{"compound": "Hf2Pd3Au3", "space_group": "Pmm2, no. 25", "method": "PBE", "magnetization M [μB/atom]": 0.00}
{"compound": "PdBi2", "space_group": "P-3m1, no. 164", "method": "r2SCAN", "magnetization M [μB/atom]": 0.00}
{"compound": "ordered Cs0.5Li0.5Ir2Si2", "space_group": "P4mm, no. 99", "method": "PBE", "magnetization M [μB/atom]": 0.00}
{"compound": "Mo2SbSe2", "space_group": "P21/m", "method": "r2SCAN", "magnetization M [μB/atom]": 0.00}
{"compound": "ScAl2Te4", "space_group": "R-3m", "method": "r2SCAN+rVV10", "magnetization M [μB/atom]": 0.01}
{"compound": "3R-tungsten disulphide", "space_group": "R3m, no. 160", "method": "r2SCAN+D4", "magnetization M [μB/atom]": 0.00}
{"compound": "SnMo6S8", "space_group": "P2/m", "method": "r2SCAN", "remark": "the magnetic order is undecided", "magnetization M [μB/atom]": 0.01}
{"compound": "GdSBr", "space_group": "R-3m, no. 166", "method": "r2SCAN+rVV10", "magnetization M [μB/atom]": 0.00}
{"compound": "Sm2YbCF4", "space_group": "R-3m, no. 166", "method": "r2SCAN", "remark": "4f moments left out; the magnetic order is undecided", "magnetization M [μB/atom]": 0.03}
{"compound": "WC-type ruthenium monoboride", "method": "r2SCAN", "magnetization M [μB/atom]": 0.00}
{"compound": "NaLiCaI4", "space_group": "P2/m", "method": "PBE", "magnetization M [μB/atom]": 0.00}
{"compound": "Na3NiH5", "space_group": "Cmcm, no. 63", "method": "r2SCAN", "magnetization M [μB/atom]": 0.00}